Calculated properties

WRu₂Zn (Fm-3m) / vdW-DF-cx / mean atomic volume: 14.0 Å3/atom
ordered Sc₀.₂₅Ga₀.₂₅Al₀.₅N (P4mm) / LDA / hole conductivity effective mass (directional harmonic mean): 0.301 mₑ
RbScIn₂Cl₆ (R3) / WC (remark: doubtful: it includes the strain energy of another functional's geometry) / enthalpy of formation: -1.59 eV/atom
W₂N (ditungsten nitride) (P6₃/mmc) / HSE06 / mean atomic volume: 12.0 Å3/atom
ordered ZnS₀.₆Se₀.₄ (R-3m) / HSE06 / D(E) averaged from about 0.2 eV below to about 0.2 eV above EF: 0.051 states/eV per atom
Sr3Mn2O8 (R-3m) / PET-OMat-S (machine-learned potential) / mean atomic volume: 14.2 Å3/atom
NaBa₂SbO (P4/mmm) / MACE-MPA-0 (machine-learned potential) (remark: without LO-TO splitting) / highest optical phonon frequency at Γ: 208 cm-1
CuAgIn (Cc) / PBEsol (remark: doubtful: the cell and its end members may not have kept one structure) / enthalpy of mixing ΔH_mix from the C2/c end members Ag₂In and Cu₂In: 15.67 meV/atom
CaSn₂S₃ (P-3m1), at the lattice parameters of CaSn₂Se₃ / PBEsol / minimum optical phonon frequency ω_min at the Γ point (imaginary modes negative): -46.38 cm-1
LuTa₂Ru₃ (P4/mmm) / PET-OMAD-S (machine-learned potential) (remark: without LO-TO splitting) / highest optical phonon frequency at Γ: 205 cm-1
ordered Ba₀.₅Ca₀.₅Cu₂Si₂ (Cmmm) / HSE06 / minimum optical phonon frequency ω_min at the Γ point (imaginary modes negative): 66.31 cm-1
B₄N₂PAs (P3m1), at a pressure of 3 GPa / r2SCAN / minimum optical phonon frequency ω_min at the Γ point (imaginary modes negative): 135.0 cm-1